{"formula": "Ge-substituted perovskite BaZrO₃ (1 Ge on Zr sites per 8 formula units)", "case": "stress-free, space group Pm-3m, pseudocubic axes a ≤ b ≤ c", "xc": "PBEsol on r2SCAN+rVV10 geometries", "remark": "not checked against measurements; its symmetry isn't settled", "average barium Born charge along a [e]": 2.75, "average Z*_bb(Ba) [e]": 2.75, "mean Z*_cc(Ba) [e]": 2.75, "average zirconium Born charge along a [e]": 6.08, "average Z*_bb(Zr) [e]": 6.08, "mean Z*_cc(Zr) [e]": 6.08}
{"formula": "perovskite-type BaZrO₃ in which tantalum replaces 1 of the zirconium atoms and nitrogen replaces 1 of the oxygen atoms in 8 formula units", "case": "stress-free P4 cell, most stable ordering found, pseudocubic frame with a ≤ b ≤ c", "xc": "PBEsol on r2SCAN+rVV10 geometries", "remark": "not checked against measurements; its symmetry isn't settled", "average barium Born charge along a [e]": 2.77, "average Z*_bb(Ba) [e]": 2.77, "mean Z*_cc(Ba) [e]": 2.71, "average zirconium Born charge along a [e]": 6.19, "average Z*_bb(Zr) [e]": 6.19, "mean Z*_cc(Zr) [e]": 6.26}